Computed values

We ran HSE06 on r2SCAN geometries on a Zn atom (bonded to 4 O; 3.93 Å from the defect) at an O vacancy (charge +2; the missing O was bonded to 4 Zn; nearest metals Zn at 2.0 Å, Zn at 2.1 Å, Zn at 2.3 Å, Zn at 2.5 Å and Zn at 3.3 Å) in a-InZnO (In:Zn = 1:5) (remark: such values missed their lab check; a learned potential made the glass; includes a lasting rearrangement of the glass) and found that its electric quadrupole interaction constant C_Q(⁶⁷Zn) is -28.1 MHz.